formula	case	method	remark	result
amorphous SiO2 with 4.1×10¹⁴ OH/cm²	reaction O-H* + Zr(NMe2)4 → O-Zr(NMe2)3* + HNMe2 (Zr(NMe2)4 = tetrakis(dimethylamido)zirconium) at a full inhibitor layer of (dimethylamino)trimethylsilane (bound by SiMe3(NMe2) + H* → SiC3H9* + C2H7N; 2.8 per nm²), less one molecule per cell,, surface cell area 1.45 nm²	ωB97M-V//r2SCAN+rVV10	not checked against measurements; from a constrained structure, not a true saddle; one patch of a glass that a learned potential made; the slab has a lower form	transition-state energy (relative to the separated reactants) -0.71 eV; activation barrier (from the adsorbed state) 0.14 eV
bare amorphous HfO2	inhibitor layer of butanethiol (bound by BuSH → C4H9S* + H*), 1.19 nm² cell	rev-vdW-DF2//r2SCAN+rVV10	r2SCAN+rVV10 missed its lab check on layers' densities and losses; one more molecule would fit; one patch of a glass that a learned potential made	saturation coverage (until sites run out or further molecules gain over 0.5 eV less than the first) 1.7 molecules per nm²
InGaZnO4 quenched into the amorphous state at 270 K ps⁻¹	In atom (bonded to 6 O; 3.86 Å from the defect) at an O vacancy (charge 0; the missing O was bonded to 1 In, 1 Ga and 2 Zn; nearest metals Ga at 1.5 Å, Zn at 1.8 Å, In at 2.3 Å, Zn at 2.6 Å and Ga at 3.4 Å)	r2SCAN	not checked against measurements; a learned potential made the glass; the structure isn't a minimum in HSE06; includes a lasting rearrangement of the glass; with the core hole its sign may differ	initial-state In 1s binding-energy shift (relative to its element's mean in the defect-free film) 0.45 eV; initial-state In 1s binding-energy shift (relative to the same atom without the defect) 0.58 eV
α-Al2O3(0001) (hydroxylated, bridging OH: 15.3 nm⁻²)	band of the rock of CH3 bonded to O (6 modes per cell) at the reacting site after the step O-H* + Hf(OMe)4 → O-Hf(OMe)3* + MeOH, 1.4 nm² surface cell	r2SCAN+rVV10	such values missed their lab check in r2SCAN+rVV10; the product may have lower forms	harmonic wavenumber (intensity-weighted mean) 1176 cm-1; harmonic wavenumber with D in place of H 913 cm-1
pristine Ru(0001)	bis(ethylcyclopentadienyl)ruthenium adsorbed on a full inhibitor layer of 2,2,6,6-tetramethyl-3,5-heptanedione (enol) (bound by Hthd → C11H19O2* + ½ H2; 1.9 per nm²), surface cell area 1.57 nm²	r2SCAN+rVV10	not checked against measurements	molecular adsorption energy (negative if bound) -0.65 eV
initially bare Si0.5Ge0.5(100), with buckled dimers (p(2×2)), after adsorbing 3.3 F per nm²	reaction F(g) → F(surface), 1.23 nm² cell	HSE06//r2SCAN+rVV10	r2SCAN+rVV10 missed its lab check on metals; one random arrangement of the alloy	mean reaction energy (from zero up to this coverage) -5.34 eV
clean Si(111)-2×2 with adatoms	band of the antisymmetric Si-H stretch of SiH3 bonded to Si (one mode per cell) at the reacting site after the step Si2H6(g) → Si2H5* + H* (at an adatom and the nearest rest atom (bare Si and bare Si)), 1.5 nm² surface cell	PBEsol	the product may have lower forms	mean length of the stretching bonds 1.501 Å
HBr adsorbed on bare Mo(110)	coverage 0.89 per nm², intact	vdW-DF2	at best metastable, as a reacted form is lower in r2SCAN+rVV10	shortest bond from adsorbate Br to surface Mo 3.01 Å
wurtzite Al0.75Sc0.25N with Si on 6.25% of the cation sites and compensating vacancies on 2.08% of the cation sites	(0001) film at 0% biaxial strain, one quasi-random Al32Sc12Si3N48 cell	r2SCAN+rVV10	-	volume per cation site 22.31 Å³; c/a ratio 1.554; mean internal parameter u 0.3927; mean in-plane stress (positive if tensile) 0.0 GPa
the gas-phase addition MoO2I2 + CH3OH → MoO(CH3O)(OH)I2	-	PW6B95-D3(BJ)//ωB97X-D3(BJ)	not checked against measurements	reaction enthalpy at 298 K -32.4 kJ/mol